First-principles data

At the r2SCAN+rVV10 level, SiMe2Cl2 adsorbed on bare monoclinic HfO2(-111) (not dissociated, surface concentration 0.76E14 cm-2) (remark: at best metastable, as a reacted form is lower in r2SCAN+rVV10) shows a substrate deformation energy E_def,sub of 0.10 eV, a deformation energy of the adsorbate of 0.09 eV, an interaction energy of the deformed adsorbate and surface of -1.09 eV and a dispersion component of the adsorption energy from the nonlocal correlation functional of -0.47 eV.
According to r2SCAN+rVV10, adsorbed CF on hydroxylated anatase-TiO2(001), 4.7 terminal OH/nm² (not dissociated, surface concentration 0.78E14 cm-2) (remark: a self-trapped state could be lower; the gap nearly closes, so it's sensitive to the cell and method; the real surface's reconstruction is left out; at best metastable, as a reacted form is lower in r2SCAN+rVV10; a bond of the surface opens) has a substrate deformation energy E_def,sub of 4.29 eV, a deformation energy of the adsorbate of 0.11 eV, an interaction energy of the deformed adsorbate and surface of -7.62 eV, a dispersion component of the adsorption energy from the nonlocal correlation functional of -0.15 eV, an adsorption ΔZPE of 0.13 eV and a largest harmonic wavenumber of the adsorbed species of 1637 cm-1.
At the r2SCAN+rVV10 level, adsorbed CH3CO2H on the bare (100) facet of NiO (not dissociated, surface concentration 0.73E14 cm-2) (remark: no Hubbard U; at best metastable, as a reacted form is lower in r2SCAN+rVV10) shows a substrate deformation energy E_def,sub of 0.18 eV, a deformation energy of the adsorbate of 0.35 eV, an interaction energy of the deformed adsorbate and surface of -1.82 eV and a dispersion component of the adsorption energy from the nonlocal correlation functional of -0.25 eV.
At the r2SCAN+rVV10 level, SiMe3Cl adsorbed on GaN(0001), with three Cl for every four top Ga atoms (not dissociated, surface concentration 0.95E14 cm-2) (remark: the slab has an unscreened polarization field) shows a substrate deformation energy E_def,sub of 0.00 eV, a deformation energy of the adsorbate of 0.00 eV, an interaction energy of the deformed adsorbate and surface of -0.36 eV and a dispersion component of the adsorption energy from the nonlocal correlation functional of -0.27 eV.
According to r2SCAN+rVV10, HfCp(NMe2)3 adsorbed on bare GaAs(110) (not dissociated, surface concentration 0.74E14 cm-2) has a substrate deformation energy E_def,sub of 0.42 eV, a deformation energy of the adsorbate of 0.97 eV, an interaction energy of the deformed adsorbate and surface of -2.78 eV and a dispersion component of the adsorption energy from the nonlocal correlation functional of -0.77 eV.
At the r2SCAN+rVV10 level, the SiH2Cl2/TiC(100) adsorption system with a bare substrate (not dissociated, surface concentration 0.82E14 cm-2) (remark: at best metastable, as a reacted form is lower in r2SCAN+rVV10) shows a substrate deformation energy E_def,sub of 0.20 eV, a deformation energy of the adsorbate of 2.54 eV, an interaction energy of the deformed adsorbate and surface of -4.21 eV, a dispersion component of the adsorption energy from the nonlocal correlation functional of -0.44 eV, an adsorption ΔZPE of 0.03 eV and a largest harmonic wavenumber of the adsorbed species of 1727 cm-1.
According to r2SCAN+rVV10, CO on chlorinated α-Al2O3(0001) (terminal Cl: 5.1 nm⁻², bridging OH: 5.1 nm⁻²) (not dissociated, surface concentration 0.73E14 cm-2) has a substrate deformation energy E_def,sub of 0.15 eV, a deformation energy of the adsorbate of 0.00 eV, an interaction energy of the deformed adsorbate and surface of -0.41 eV, a dispersion component of the adsorption energy from the nonlocal correlation functional of -0.14 eV, an adsorption ΔZPE of 0.05 eV and a largest harmonic wavenumber of the adsorbed species of 2224 cm-1.
At the r2SCAN+rVV10 level, NO adsorbed on single-layer WSe2 without a substrate (not dissociated, surface concentration 0.66E14 cm-2) shows a substrate deformation energy E_def,sub of 0.00 eV, a deformation energy of the adsorbate of 0.00 eV, an interaction energy of the deformed adsorbate and surface of -0.14 eV, a dispersion component of the adsorption energy from the nonlocal correlation functional of -0.09 eV, an adsorption ΔZPE of 0.02 eV and a largest harmonic wavenumber of the adsorbed species of 1919 cm-1.
At the r2SCAN+rVV10 level, C2H6 on the Ti-ended clean TiN(111) slab (not dissociated, surface concentration 1.08E14 cm-2) (remark: the slab's magnetism is unchecked; the slab's magnetism is probably much exaggerated; at best metastable, as a reacted form is lower in r2SCAN+rVV10) shows a substrate deformation energy E_def,sub of 0.03 eV, a deformation energy of the adsorbate of 0.03 eV, an interaction energy of the deformed adsorbate and surface of -0.33 eV and a dispersion component of the adsorption energy from the nonlocal correlation functional of -0.20 eV.
According to r2SCAN+rVV10, O3 adsorbed on bare β-Si3N4(10-10) (coverage 0.76 per nm², intact) (remark: a bond of the surface opens) has a substrate deformation energy E_def,sub of 1.88 eV, a deformation energy of the adsorbate of 1.62 eV, an interaction energy of the deformed adsorbate and surface of -10.14 eV, a dispersion component of the adsorption energy from the nonlocal correlation functional of -0.13 eV, an adsorption ΔZPE of 0.07 eV and a largest harmonic wavenumber of the adsorbed species of 894 cm-1.
At the r2SCAN+rVV10 level, Pt(MeCp)Me3 adsorbed on bare wurtzite ZnO(10-10) (coverage 0.75 per nm², intact) (remark: partly dissociated, with a bond stretched by over 18%) shows a substrate deformation energy E_def,sub of 0.44 eV, a deformation energy of the adsorbate of 1.75 eV, an interaction energy of the deformed adsorbate and surface of -3.62 eV and a dispersion component of the adsorption energy from the nonlocal correlation functional of -0.75 eV.
At the r2SCAN+rVV10 level, NO/Ge(100)-(2×1) with OH and H on opposite ends of each dimer and every OH on the same side of the row (not dissociated, surface concentration 0.78E14 cm-2) (remark: at best metastable, as a reacted form is lower in r2SCAN+rVV10) shows a substrate deformation energy E_def,sub of 0.01 eV, a deformation energy of the adsorbate of 0.00 eV, an interaction energy of the deformed adsorbate and surface of -0.27 eV, a dispersion component of the adsorption energy from the nonlocal correlation functional of -0.13 eV, an adsorption ΔZPE of 0.02 eV and a largest harmonic wavenumber of the adsorbed species of 1908 cm-1.
At the r2SCAN+rVV10 level, CF2 on the (0001) face of α-quartz SiO2 with 9.7 F per nm² (not dissociated, surface concentration 0.70E14 cm-2) (remark: at best metastable, as a reacted form is lower in r2SCAN+rVV10) shows a substrate deformation energy E_def,sub of 0.03 eV, a deformation energy of the adsorbate of 0.00 eV, an interaction energy of the deformed adsorbate and surface of -0.28 eV, a dispersion component of the adsorption energy from the nonlocal correlation functional of -0.12 eV, an adsorption ΔZPE of 0.03 eV and a largest harmonic wavenumber of the adsorbed species of 1236 cm-1.
At the r2SCAN+rVV10 level, ZrCp(NMe2)3 adsorbed on a free monolayer of WS2 (not dissociated, surface concentration 0.72E14 cm-2) shows a substrate deformation energy E_def,sub of 0.00 eV, a deformation energy of the adsorbate of 0.04 eV, an interaction energy of the deformed adsorbate and surface of -0.78 eV and a dispersion component of the adsorption energy from the nonlocal correlation functional of -0.64 eV.
At the r2SCAN+rVV10 level, Si2H6 on an isolated h-BN monolayer (no support) (not dissociated, surface concentration 0.74E14 cm-2) shows a substrate deformation energy E_def,sub of 0.00 eV, a deformation energy of the adsorbate of 0.05 eV, an interaction energy of the deformed adsorbate and surface of -0.33 eV and a dispersion component of the adsorption energy from the nonlocal correlation functional of -0.20 eV.
According to r2SCAN+rVV10, MgCp2 adsorbed on bare cubic TaN(100), distorted (not dissociated, surface concentration 0.65E14 cm-2) (remark: partly dissociated, with a bond stretched by over 18%; the thin slab distorts; the surface is metastable, as it has a lower form) has a substrate deformation energy E_def,sub of 0.99 eV, a deformation energy of the adsorbate of 4.51 eV, an interaction energy of the deformed adsorbate and surface of -7.54 eV and a dispersion component of the adsorption energy from the nonlocal correlation functional of -0.98 eV.
According to r2SCAN+rVV10, O2 adsorbed on 4H-SiC(000-1) with monolayer H termination of the top C atoms (not dissociated, surface concentration 1.02E14 cm-2) (remark: the gap nearly closes, so it's sensitive to the cell and method; at best metastable, as a reacted form is lower in r2SCAN+rVV10) has a substrate deformation energy E_def,sub of 0.00 eV, a deformation energy of the adsorbate of 0.00 eV, an interaction energy of the deformed adsorbate and surface of -0.10 eV, a dispersion component of the adsorption energy from the nonlocal correlation functional of -0.07 eV, an adsorption ΔZPE of 0.01 eV and a largest harmonic wavenumber of the adsorbed species of 1578 cm-1.
At the r2SCAN+rVV10 level, Ta(NtBu)(NEt2)3 adsorbed on fluorinated β-Ga2O3(010), with 2.9 terminal F and 8.7 bridging F per nm² (not dissociated, surface concentration 0.49E14 cm-2) (remark: the surface is metastable, as it has a lower form) shows a substrate deformation energy E_def,sub of 2.23 eV, a deformation energy of the adsorbate of 2.17 eV, an interaction energy of the deformed adsorbate and surface of -7.62 eV and a dispersion component of the adsorption energy from the nonlocal correlation functional of -1.31 eV.
According to r2SCAN+rVV10, W(CO)6 on Si(110) whose top Si atoms each carry one H (not dissociated, surface concentration 0.80E14 cm-2) has a substrate deformation energy E_def,sub of 0.00 eV, a deformation energy of the adsorbate of 0.00 eV, an interaction energy of the deformed adsorbate and surface of -0.34 eV and a dispersion component of the adsorption energy from the nonlocal correlation functional of -0.27 eV.
According to r2SCAN+rVV10, GaMe3 adsorbed on fluorinated hexagonal La2O3(0001), with 15.0 F per nm² (not dissociated, surface concentration 0.83E14 cm-2) (remark: one of several forms of this termination; the surface is metastable, as it has a lower form) has a substrate deformation energy E_def,sub of 0.11 eV, a deformation energy of the adsorbate of 0.13 eV, an interaction energy of the deformed adsorbate and surface of -1.27 eV and a dispersion component of the adsorption energy from the nonlocal correlation functional of -0.38 eV.
At the r2SCAN+rVV10 level, C2H6 adsorbed on bare Cu(100) (coverage 0.99 per nm², intact) shows a substrate deformation energy E_def,sub of 0.00 eV, a deformation energy of the adsorbate of 0.01 eV, an interaction energy of the deformed adsorbate and surface of -0.32 eV and a dispersion component of the adsorption energy from the nonlocal correlation functional of -0.19 eV.
According to r2SCAN+rVV10, (benzene)(1,3-cyclohexadiene)ruthenium adsorbed on Ru(0001), with a quarter layer of O in hcp hollows (2×2) (not dissociated, surface concentration 0.99E14 cm-2) (remark: partly dissociated, with a bond stretched by over 18%; at best metastable, as a reacted form is lower in r2SCAN+rVV10) has a substrate deformation energy E_def,sub of 0.14 eV, a deformation energy of the adsorbate of 2.73 eV, an interaction energy of the deformed adsorbate and surface of -4.31 eV and a dispersion component of the adsorption energy from the nonlocal correlation functional of -0.98 eV.
According to r2SCAN+rVV10, MeOH adsorbed on bare TaC(100) (coverage 0.78 per nm², intact) has a substrate deformation energy E_def,sub of 0.07 eV, a deformation energy of the adsorbate of 0.02 eV, an interaction energy of the deformed adsorbate and surface of -1.09 eV, a dispersion component of the adsorption energy from the nonlocal correlation functional of -0.23 eV, an adsorption ΔZPE of 0.06 eV and a largest harmonic wavenumber of the adsorbed species of 3694 cm-1.
At the r2SCAN+rVV10 level, SiMe4 adsorbed on fluorinated rutile SnO2(110), with 4.7 terminal F and 4.7 bridging F per nm² (coverage 0.78 per nm², intact) (remark: the gap nearly closes, so it's sensitive to the cell and method; at best metastable, as a reacted form is lower in r2SCAN+rVV10) shows a substrate deformation energy E_def,sub of 0.01 eV, a deformation energy of the adsorbate of 0.02 eV, an interaction energy of the deformed adsorbate and surface of -0.54 eV and a dispersion component of the adsorption energy from the nonlocal correlation functional of -0.31 eV.
According to r2SCAN+rVV10, Cl2 adsorbed on bare In0.5Ga0.5As(110) (coverage 0.69 per nm², intact) (remark: the alloy is an ordered stand-in; at best metastable, as a reacted form is lower in r2SCAN+rVV10) has a substrate deformation energy E_def,sub of 0.16 eV, a deformation energy of the adsorbate of 0.66 eV, an interaction energy of the deformed adsorbate and surface of -1.53 eV, a dispersion component of the adsorption energy from the nonlocal correlation functional of -0.18 eV, an adsorption ΔZPE of 0.01 eV and a largest harmonic wavenumber of the adsorbed species of 258 cm-1.
At the r2SCAN+rVV10 level, Zr(NEtMe)4 adsorbed on hydroxylated bixbyite In2O3(111), with 3.4 bridging OH per nm² (not dissociated, surface concentration 0.56E14 cm-2) (remark: at best metastable, as a reacted form is lower in r2SCAN+rVV10; a bond of the surface opens) shows a substrate deformation energy E_def,sub of 1.01 eV, a deformation energy of the adsorbate of 1.76 eV, an interaction energy of the deformed adsorbate and surface of -4.63 eV and a dispersion component of the adsorption energy from the nonlocal correlation functional of -1.02 eV.
According to r2SCAN+rVV10, atomic N adsorbed on AlN(0001), with three F for every four top Al atoms (1.00/nm² coverage) (remark: the slab has an unscreened polarization field; a bond of the surface opens) has a substrate deformation energy E_def,sub of 2.05 eV, an interaction energy of the deformed adsorbate and surface of -4.56 eV, a dispersion component of the adsorption energy from the nonlocal correlation functional of -0.12 eV, an adsorption ΔZPE of 0.11 eV and a largest harmonic wavenumber of the adsorbed species of 1017 cm-1.
At the r2SCAN+rVV10 level, Si0.5Ge0.5(100)-(2×1) with Cl-capped dimers (one Cl per dimer atom) and adsorbed WCl5 (not dissociated, surface concentration 0.82E14 cm-2) (remark: one random arrangement of the alloy) shows a substrate deformation energy E_def,sub of 0.00 eV, a deformation energy of the adsorbate of 0.00 eV, an interaction energy of the deformed adsorbate and surface of -0.40 eV, a dispersion component of the adsorption energy from the nonlocal correlation functional of -0.29 eV, an adsorption ΔZPE of 0.01 eV and a largest harmonic wavenumber of the adsorbed species of 418 cm-1.
According to r2SCAN+rVV10, the PH3/IrO2(110) adsorption system with a bare substrate (not dissociated, surface concentration 0.83E14 cm-2) (remark: the thin slab distorts; at best metastable, as a reacted form is lower in r2SCAN+rVV10) has a substrate deformation energy E_def,sub of 0.28 eV, a deformation energy of the adsorbate of 0.17 eV, an interaction energy of the deformed adsorbate and surface of -3.14 eV, a dispersion component of the adsorption energy from the nonlocal correlation functional of -0.25 eV, an adsorption ΔZPE of 0.12 eV and a largest harmonic wavenumber of the adsorbed species of 2470 cm-1.
At the r2SCAN+rVV10 level, aniline adsorbed on amorphous Ta2O5 with 4.7 OH per nm² (not dissociated, surface concentration 0.79E14 cm-2) (remark: one small patch, and a learned potential made the glass; the surface is metastable, as it has a lower form) shows a substrate deformation energy E_def,sub of 0.33 eV, a deformation energy of the adsorbate of 0.10 eV, an interaction energy of the deformed adsorbate and surface of -1.76 eV and a dispersion component of the adsorption energy from the nonlocal correlation functional of -0.46 eV.
At the r2SCAN+rVV10 level, Co(CO)3(NO)(ads) on bare monoclinic-phase ZrO2(-111) (not dissociated, surface concentration 0.75E14 cm-2) shows a substrate deformation energy E_def,sub of 1.77 eV, a deformation energy of the adsorbate of 1.84 eV, an interaction energy of the deformed adsorbate and surface of -5.00 eV and a dispersion component of the adsorption energy from the nonlocal correlation functional of -0.52 eV.
At the r2SCAN+rVV10 level, the NH2/ZrN(100) adsorption system with a bare substrate (not dissociated, surface concentration 0.73E14 cm-2) (remark: the program warned about an electronic state) shows a substrate deformation energy E_def,sub of 0.61 eV, a deformation energy of the adsorbate of 0.02 eV, an interaction energy of the deformed adsorbate and surface of -4.21 eV, a dispersion component of the adsorption energy from the nonlocal correlation functional of -0.13 eV, an adsorption ΔZPE of 0.18 eV and a largest harmonic wavenumber of the adsorbed species of 3518 cm-1.